Computed values

optPBE-vdW predicts that Nb3 S8 Sn1 (P$\bar{3}$m1) has a density of states within about 0.4 eV of the Fermi energy of 0.462 states/eV per atom.